First-principles data

Mg₃Zn₂STe₄ (Cm) by PET-MAD-S 1.6 (machine-learned potential) => lowest zone-center optical phonon frequency (negative if imaginary) 44.06 1/cm
Fe₄TiSi₃ (P4/mmm) by DFT-r2SCAN => a-axis length 3.924 Å, unit-cell parameter c 5.552 Å, density 6.904 g/cc, mean nearest-neighbor separation 2.389 Å
Li₅CuO₂Te (P4/mmm) by DFT-r2SCAN => ΔE_f -1.45 eV atom⁻¹
YPtP₂ (I4̄m2) by DFT-r2SCAN => density 7.737 g/cc, mean nearest-neighbor separation 2.445 Å, a-axis length 3.924 Å, unit-cell parameter c 9.646 Å, Pt-site bond length averaged over the 4 nearest neighbours 2.355 Å